Q: What does LDA give for Ti2WGe6 [C222]?
A: The density of states within about 0.2 eV of the Fermi level is 0.322 states/eV per atom.